Formula  Symmetry  Functional  Bulk modulus [GPa]  experimental value
orthorhombic BaBr2  Pnma  GGA-PBEsol  28  bulk modulus 38.6 GPa
Li3Na3Sb2  No. 187  GGA-PBEsol  24  -
InCuS2  No. 166  GGA-PBEsol  65  InCuS2 (chalcopyrite, I-42d): bulk modulus 71.1 GPa
WCo2Al  P4/mmm  GGA-PBEsol  248  -